compound & symmetry & case & method & remark & result \\
\hline
aqueous conversion of [Sn(C2H3O2)2(H2O)2] (distorted seesaw, singlet, ligand bound by 2 carboxyl O) to [Sn(C2H3O2)2] (pyramidal, with the ion at the apex, singlet, ligand bound by 4 carboxyl O) & - & balanced by liquid water; ligand, in any protonation state: acetate & r²SCAN-D4/SMD//B3LYP-D4 with no outer waters & not checked against measurements & standard Gibbs energy difference (products − reactants) at 25 °C -11.3 kJ/mol \\
wurtzite Al0.75Sc0.25N with compensating vacancies on 2.08% of the cation sites and compensating vacancies on 2.08% of the N sites & - & stress-free, one quasi-random Al35Sc12N47 cell, lowest unconstrained path found for polarization reversal in 48 formula units & r²SCAN & not checked against measurements & barrier height for polarization switching 54.1 meV per formula unit \\
ZrN & Fm-3m & in shear on (001) along [100], other stresses relaxed & r²SCAN & - & shear modulus G at small strain 126 GPa \\
cubic Y2O3 & Ia-3 & Al on Y's site next to Si on Y's site, charge +1, C1 symmetry, local vibrational mode: the highest of 5, mainly a stretch of O-Si & r²SCAN & its lab check passed, but had no case like this & isotopic shift Δν in the harmonic approximation (³⁰Si relative to ²⁸Si at the Si atom of the defect) -12.2 cm-1; ¹⁶O → ¹⁸O isotope shift of the harmonic frequency for an O atom 1.66 Å from the defect Si atom -19.3 cm-1 \\
N-doped ZnTe (F-43m, 2.8×10²⁰ cm⁻³, 1.56% of Te sites substituted) & - & non-SOC calculation, ordered array of charge-neutral dopants, undoped r2SCAN+rVV10 cell parameters & LAK on r²SCAN geometries & the same calculation in HSE06 missed its lab check & computed ΔE_g (undoped host, same hole density, jellium background) 0.001 eV; optical bandgap increase of the undoped host with as many holes in a homogeneous neutralizing background 0.193 eV; m*_opt (undoped host + jellium, same hole concentration) 0.518 mₑ; bare plasma energy of the undoped host with the same number of holes in jellium 0.860 eV \\
amorphous indium zinc oxide with an atomic In:Zn ratio of 2:1 & - & O atom (bonded to 1 In and 3 Zn at 1.94 to 2.23 Å), defect-free, melt-quenched sample 6 & LAK on r²SCAN geometries & such values missed their lab check; a learned potential made the glass & ¹⁷O quadrupole coupling constant (C_Q) -2.16 MHz \\
gas-phase dissociative electron attachment e⁻ + NbO(OH)(OiPr)2 → Nb(OH)(OiPr)2 + O⁻ & - & - & ωB97M-V//ωB97X-D3(BJ) & not checked against measurements; a ground state's spin is unsure & 0 K thermochemical limit for the reaction 6.11 eV \\
monoclinic HfO₂ & P2₁/c & nearest-neighbor Ba_Hf–Zr_Hf pair, charge -1, spin 1/2, about C1 symmetry, nucleus: Hf with 7 O at 2.00 to 2.74 Å, 2.74 Å from the atom with the most spin & r²SCAN on HSE06 geometries & this charge is never the stable one & ∫(ρ↑ − ρ↓) dV over the atom's Voronoi cell -0.009 electrons \\
cyclo-CH₂CH₂CH₂CHCHCH_ads at the Pt(111) surface & - & - & RPBE//rev-vdW-DF2 & the same calculation in rev-vdW-DF2 missed its lab check & formation energy with CH₄(g) and H₂(g) as reference states 6.15 eV \\
thermal ALD of Ni on Ni(111) using NiCp(NO) followed by CH₃CH₂I and then H₂ & - & doses: 10 Pa for 2 s then 100 Pa for 10 s then 100 Pa for 10 s, with 5 s purges & a mean-field microkinetic model on r²SCAN+rVV10//rev-vdW-DF2 (worse than guessing on published processes) & this model missed its lab check; the model has no sink for the precursor's carbon, so any that stays limits growth; self-limited growth & net GPC (Ni, 300 °C) 4.7 atoms/nm²; net GPC (Ni, 400 °C) 3.6 atoms/nm² \\
O-vacancy–F complex near the SiO₂/Si₀.₇₅Ge₀.₂₅(001) interface (Si₀.₇₅Ge₀.₂₅ strained to Si) & - & d_int = 0.3 Å (in Si₀.₇₅Ge₀.₂₅, from interface #1) & TASK & one site in one model; a metastable level in HSE06; the same calculation in HSE06 missed its lab check & Fermi level position above the Si₀.₇₅Ge₀.₂₅ VBM where the stable charge state changes between +1 and 0 0.44 eV; Fermi level position above the Si₀.₇₅Ge₀.₂₅ VBM where the stable charge state changes between 0 and -1 0.27 eV \\
bulkward diffusion of P at C54-phase TiSi₂(131) (Si/Ti termination) & - & axes chosen so that a < b < c, 1.4 phosphorus atoms per square nanometre, from its most stable site on the surface to its most stable site down to 2.15 Å below & r²SCAN+rVV10 + harmonic transition-state theory on rescaled rev-vdW-DF2 geometries and vibrations & not checked against measurements; the saddle leads to a state with a displaced host atom & log₁₀ rate constant (s⁻¹) at 200 °C -33.0; log₁₀ rate constant (s⁻¹) at 300 °C -25.0; log₁₀ rate constant (s⁻¹) at 400 °C -19.5 \\
α-Al₂O₃ & R3̄c & Hg_Al, charge +1, spin 1, about C3 symmetry, nucleus: Al with 6 O at 1.83 to 2.03 Å, 2.82 Å from the atom with the most spin & PBEsol on HSE06 geometries & the isotropic part lacks core polarization & isotropic component of the aluminum-27 hyperfine interaction -5.32 MHz; b(²⁷Al) = (A_∥ − A_iso)/2 0.23 MHz \\
CH₃CH(CH₃)OH* → CH₃CH(CH₃)O* + H* on Mo(110) already carrying 1.8 × 10¹⁴ CH₂CHCHCH₂/cm² & - & 1.12 nm² of surface per periodic cell & rev-vdW-DF2 & the layer has a lower arrangement that the search missed & breaking O-H bond distance at the TS 1.16 angstrom; imaginary frequency of the transition state (magnitude, rigid slab) 902 cm-1; net Bader charge of the adsorbate at the transition state -0.38 e; E_ZPE(TS) − E_ZPE(IS) -0.17 eV \\
the first transition state in the aqueous cleavage of the Si-Sb bond of SiF3-SbH2 (a cluster model of antimony-doped silicon) by HF & - & 3 further explicit waters, etchant at 1 mol/L, associative path; at this point: Si-F forms and H transfer & B3LYP-D4/C-PCM & - & d(Si–Sb) for the bond to the leaving group 2.572 angstrom; magnitude of the imaginary vibrational frequency 160 cm-1; r(Si–F, forming) 2.411 angstrom; angle between the forming bond and the leaving-group bond 78 ° \\
perovskite phase of PbTiO₃ & - & (110) film, -2% epitaxial strain, Pm phase & HSE06 on r²SCAN+rVV10 geometries & not checked against measurements & computed E_g 2.93 eV \\
amorphous indium gallium oxide with an atomic In:Ga ratio of 2:1 & - & O atom (of a hydroxyl; neighbours Ga at 1.91 Å (which has 4 O), Ga at 1.95 Å (5 O); H at 1.016 Å; 1.02 Å from the defect) at interstitial H (charge +1; as a hydroxyl; nearest metals Ga at 2.3 Å, Ga at 2.5 Å, In at 2.7 Å, In at 3.1 Å and In at 3.3 Å), 1 eV line broadening, absolute energy scale set by the measured peak of ZnO & r²SCAN with half a core hole & such values missed their lab check; a learned potential made the glass; includes a lasting rearrangement of the glass & O K-edge absorption onset at a cross section of 0.25 Mb 533.78 eV; centroid energy of the O K-edge absorption spectrum between 528 and 548 eV 540.75 eV; energy of the 1st of 2 peaks in the oxygen K-edge X-ray absorption spectrum 536.0 eV; O K-edge NEXAFS peak energy (2nd peak out of 2) 541.1 eV \\
rhombohedral LaAlO₃ & - & Ruᵢ & DD-RSH-CAM & - & minimum Ru–O interatomic distance in charge state +6 1.75 angstrom; minimum Ru–O interatomic distance in charge state +5 1.81 angstrom; minimum Ru–O interatomic distance in charge state +4 1.87 angstrom; minimum Ru–O interatomic distance in charge state +3 1.89 angstrom; minimum Ru–O interatomic distance in charge state +2 1.91 angstrom; minimum Ru–O interatomic distance in charge state +1 2.01 angstrom \\
isolated W(ads) on biaxially strained Rh(111) (ε = −3%, compressive) & - & - & RPBE & not checked against measurements & E_a for hopping along the fast-diffusion direction 0.339 eV \\
gaseous Rh(CH3C(O)O)(CO)2 & - & - & ωB97X-D3(BJ) & - & electric dipole moment 0.97 D \\
anatase TiO₂ & - & vanadium-on-Ti substitution, net magnetization 1 μB (q = 0), 2 μB (q = -1) & r²SCAN & from an extrapolated curve; such barriers missed their lab check, and real ones can be far lower & classical barrier for electron capture at charge state 0 (configuration-coordinate diagram) 0.10 eV; Marcus barrier for electron capture in charge state 0 0.11 eV \\
unsupported (001) nanosheet comprising 6 cationic layers of m-Hf₀.₅Zr₀.₅O₂ (P21/c) & - & Hf and Zr in alternate planes, 2×1 cell, bare, doped with 1 Ce for Hf per 53 Å² cell, dopants in the outermost cation layer at the face with the lower vacuum level before doping & PBEsol on r²SCAN+rVV10 geometries & not checked against measurements & solution energy per cerium atom from fluorite CeO₂, releasing monoclinic HfO₂ -0.305 eV per Ce; change in vacuum level difference upon doping (initially higher-E_vac face minus initially lower-E_vac face) 0.60 eV \\
perovskite SrZrO₃ with 1 N and 1 F both substituting for O per 8 formula units & - & lowest-energy configuration found, zero stress, space group P1, pseudocubic axes with a ≤ b ≤ c & PBEsol on r²SCAN+rVV10 geometries & this method missed its lab check & ε_∞ along a 4.64; ion-clamped dielectric constant along b 4.67; optical dielectric constant along the c axis 4.71 \\
aqueous etching of the Hf–O linkage of the cluster Hf(OH)₃-OAl(OH)₂(H₂O), a model of doped or mixed HfO₂, by H₃PO₄ & - & with 3 extra explicit water molecules and 1 M etchant, route where the new group first attaches to the metal & ωB97M-V/C-PCM//B3LYP-D4 & this method missed its lab check; the change with temperature is unreliable; the metal has fewer neighbors than in many solids, so may react far more easily than its film; the metal may hold too few waters; ωB97M-V's barriers on metals are below measured ones; forms with a further bridge, which can be much lower, were left out & log₁₀(k_TST/s⁻¹) per bond (80 °C, [etchant] = 1 M) 5.9; log₁₀(k_TST/s⁻¹) per bond (160 °C, [etchant] = 1 M) 7.1 \\
adsorbed copper cluster of 6 atoms on clean InP(110) & - & lowest-energy isomer identified, without surface reaction & PBEsol & the same calculation in r2SCAN+rVV10 missed its lab check; may include a change of the surface itself; an atom lies within the surface; rests on an intact structure that is metastable against reacting with the surface; the flat form isn't level & E/atom above the bulk metal 0.72 eV \\
a-Ga₂O₃ & - & O atom (of those within 4 Å) whose 1s level changes most at an O vacancy holding one H (charge -1; with two electrons trapped on metals) & r²SCAN ΔSCF & not checked against measurements; a learned potential made the glass; some sites aren't minima in HSE06; some sites include a lasting rearrangement of the glass & 1σ of the O 1s CLS (N = 27 sites) 0.51 eV \\
the gas-phase ligand exchange SiHCl3 + GeH4 → SiH2Cl2 + GeH3Cl & - & - & transition-state theory with Eckart tunneling on PW6B95-D3(BJ)//ωB97X-D3(BJ) & not checked against measurements & log10 rate constant (cm3 molecule-1 s-1, 100 °C, high-P limit) -39.3; log10 rate constant (cm3 molecule-1 s-1, 200 °C, high-P limit) -33.7; log10 rate constant (cm3 molecule-1 s-1, 300 °C, high-P limit) -30.0; log10 rate constant (cm3 molecule-1 s-1, 400 °C, high-P limit) -27.4 \\
the gas-phase dissociative ionization e⁻ + WF6(thf) → WF6⁺ + THF + 2 e⁻ & - & thf: tetrahydrofuran & B2GP-PLYP-D3(BJ)//ωB97X-D3(BJ) & not checked against measurements & 0 K thermochemical limit for the reaction 14.06 eV \\
clean p(2×2)-reconstructed Ge(100) surface with asymmetric (buckled) dimers after uptake of 9.4 Cl atoms/nm² & - & reaction Cl(g) → Cl(surface), simulation cell with a 1.28 nm² cross-section parallel to the surface & rev-vdW-DF2//r²SCAN+rVV10 & r2SCAN+rVV10 missed its lab check on metals; a rebuilt layer, which a real surface needn't reach & mean reaction energy between zero coverage and this coverage -3.11 eV \\
2H-AlN & - & nearest-neighbor Mg_Al–V_Al pair, charge -1, spin 3/2, about Cs symmetry, nucleus: Mg with 4 N at 2.00 to 2.03 Å, part of the defect, 2.02 Å from the atom with the most spin & r²SCAN on HSE06 geometries & the isotropic part lacks core polarization & A_iso(²⁵Mg) 1.02 MHz; b(²⁵Mg) = (A∥ − a)/2 -0.14 MHz \\
clean, distorted cubic TaN(100) surface & - & Si atom (bonded to 4 O, and to N of the surface) of intact adsorbed Si(OEt)4, at a coverage of 0.65/nm² & r²SCAN+rVV10 & the thin slab distorts; the surface is metastable, as it has a lower form & shortest Si–O bond length 1.65 angstrom; maximum bond distance r_max(Si–O) 1.85 angstrom; silicon–nitrogen bond distance to the surface 1.74 angstrom; height h above the top non-H atom of the adsorbate-free slab 1.8 angstrom \\
alpha-quartz SiO2 & P3221 & P on Si's site next to a vacancy of Si, net spin 2 μB at charge +1 and 1 μB at charge 0 & DD-r²SCAN & such values missed their lab check & vertical PL energy, conduction band electron captured by the defect at q = +1 1.62 eV; vertical optical ionization energy, electron to the conduction band, initial charge state 0 9.00 eV; vertical emission energy for radiative hole capture at charge state 0 1.58 eV; E_opt (vertical), hole photoionization to the valence band from charge +1 8.96 eV \\